First-principles data

Q: What does DFT-PBEsol give for Ag_2 cluster on monolayer MoSe2 (adsorbed without reacting with the surface) (remark: the same calculation in r2SCAN+rVV10 missed its lab check)?
A: The total energy difference, heaped or upright configuration minus flat-lying configuration is 0.08 eV.

Task: estimate the r²SCAN+rVV10 result for the Mn_n cluster (n = 3) on silylated α-cristobalite SiO2(101) (OSiMe3 coverage 2.4 nm⁻², OH coverage 2.4 nm⁻²) (adsorbed without reacting with the surface) (remark: this method missed its lab check; may include a change of the surface itself; an atom lies within the surface; rests on an intact structure that is metastable against reacting with the surface; its magnetic state differs between methods; the flat form isn't level).
Answer: total energy difference, heaped or upright configuration minus flat-lying configuration -0.51 eV